First-principles data

1. triclinic In₁₂P₆As₃BiSb₂ [P1]: DFT (PBEsol) formation energy -0.12 eV per atom
2. beta-silicon nitride, substitutional S impurity at the N site (site 1 of 2), 1 of 24 replaced: revPBE+D3 M_tot per cell 1 μ_B, largest local spin magnetic moment μ_spin 0.160 μ_B
3. monoclinic Li₂MnO₃, substitutional Pt impurity at the Li site (site 2 of 3), 1 of 12 replaced: DFT-LDA energy of substitution 6.47 eV
4. PtTe [R-3m], (11-20) surface, 7.9 Å film: DFT-LDA DOS within ~0.2 eV of E_F 0.498 states/eV per atom
5. orthorhombic Hf₂TiGeO₈ [Pmmm]: MACE-MPA-0 (machine-learned potential) V/N 11.5 Å3/atom
6. D019 yttrium trialuminide(0001) [P6₃/mmc], 9.1 Å slab: DFT (PBE) (remark: doubtful: it includes the strain energy of another functional's geometry) E_surf 1.24 J/m^2
7. trigonal Hg₆Se₅Te [P3m1], neutral Hg vacancy defect (site 5 of 6), pure-element reservoirs, 36-atom supercell: r2SCAN meta-GGA E_form 2.18 eV
8. monoclinic ordered Sc₀.₂₅Al₀.₇₅N [Cm]: HSE06 hybrid DFT computed largest energy gap near the Fermi level 4.729 eV, computed energy gap between occupied and unoccupied states 4.729 eV
9. ZnSiO3 [C2/m]: DFT-LDA (remark: doubtful) hole eff. mass (directional harmonic avg.) 2.005 m_e
10. rhombohedral SnGeSeTe [R3m]: DFT (PBEsol) Hill-averaged shear modulus G_H 30.20 GPa, Young's modulus (Voigt–Reuss–Hill average) 74.04 GPa, stiffness matrix element C11 97.21 GPa, stiffness matrix element C12 22.24 GPa, stiffness matrix element C13 29.95 GPa
11. InAlO3 [R3m], (11-20) surface, 8.2 Å film: HSEsol ionisation energy 7.51 eV
12. hexagonal ordered Hf₀.₅Ti₀.₅N [P6̄m2]: optB88-vdW DOS within ~0.4 eV of E_F 0.284 states/eV per atom
13. cubic MoTi(1 1 0) [Pm3̄m], 8.8 Å slab: DFT (PBEsol) DOS within ~0.2 eV of E_F 1.175 states/eV per atom
14. monoclinic Sn₂Si₃CGe₄(0 1 0) [Cm], 3.9 Å slab: DFT (PBE) mean nearest-neighbour (NN) spacing 2.228 Å, slab thickness d between the centres of the outermost atoms 3.492 Å, shortest interatomic distance 1.788 Å
15. Ir (iridium): RPBE DOS within ~0.4 eV of E_F 0.933 states/eV per atom
16. monoclinic Li₃Ti₂Ni₂O₈ [C2/m]: DFT-LDA largest local spin magnetic moment μ_spin 1.445 μ_B
17. tetragonal tungsten(VI) oxide [P4/ncc], substitutional N impurity at the O site (next to 1 W), 4.17% N substitution: r²SCANh (remark: doubtful: the cells may differ in a second way, such as a distortion that only some of them made, so their differences needn't come from the stated change) computed largest energy gap near the Fermi level 0.788 eV, largest local spin magnetic moment μ_spin 0.484 μ_B [experimental value: undoped WO3 (P21/c): band gap 2.7 eV (indirect)]
18. trigonal Se (selenium) [P3₁21], neutral lattice vacancy, pure-element reservoirs, 27-atom supercell: DFT (PBE) (remark: doubtful: it includes the strain energy of another functional's geometry) E_form 0.92 eV
19. rhombohedral NaLiVBiO₆ [R3]: DFT (PBEsol) V/N 11.9 Å3/atom
20. orthorhombic ordered AlP₀.₂₅As₀.₇₅ [Amm2], neutral P-on-As antisite defect (site 2 of 2), pure-element reservoirs, 64-atom supercell: DFT (PBE) (remark: doubtful: it includes the strain energy of another functional's geometry) E_form -0.37 eV
21. SnGe₂Sb₆Te₁₂, 2D slab: DFT (PBEsol) ionisation energy 4.78 eV
22. tetragonal ordered Sn₀.₇₅Si₀.₂₅ [P4̄m2]: DFT (PBEsol) Γ-point frequency of the computational cell's topmost phonon branch 319.4 cm-1, enthalpy of mixing ΔH_mix with respect to pure Fd3̄m silicon and Fd3̄m tin 101.6 meV/atom
23. tetragonal La₄InSnGe₄ [P4/m], neutral Sn-on-Ge antisite defect, pure-element reservoirs, 30-atom supercell: optB88-vdW (remark: doubtful: it includes the strain energy of another functional's geometry) E_form 0.53 eV
24. SbGaSe2Te [Cm], sheet, 2 layers: PBE+D3(BJ) (remark: doubtful) DOS within ~0.2 eV of E_F 0.156 states/eV per atom
25. trigonal WSeTe [P3̄m1], 2D slab, 3L: r²SCAN+D3(BJ) hole eff. mass (directional harmonic avg.) 0.741 m_e
26. Ba2SrCaTi4O12 [I4/mmm]: HSE06 hybrid DFT computed band gap 3.20 eV
27. orthorhombic TaNb₂C₃(0 0 1) [Immm], 4.8 Å slab: DFT (PBEsol) (remark: doubtful: it includes the strain energy of another functional's geometry) E_surf 3.53 J/m^2
28. W2SSe2Te [Cm], sheet, 2 layers: r²SCAN+D3(BJ) (remark: doubtful) ionisation energy 4.18 eV
29. monoclinic YNbO₄ (yttrium niobate) [P2₁], (1 0 0) facet, 5.1 Å slab: DFT (PBEsol) CBM depth below vacuum 4.04 eV
30. anatase titania: HSE06 hybrid DFT computed band gap 3.59 eV [experimental value: band gap 3.2 eV (anatase)]
31. orthorhombic VWMoSi₆(1 0 0) [Fmm2], 9.1 Å slab: SevenNet-l3i5 (machine-learned potential) E_surf 1.58 J/m^2
32. ZnSe (zinc(II) selenide), neutral O interstitial, Se-rich limit, 32-atom supercell: DFT (PBE) E_form 0.23 eV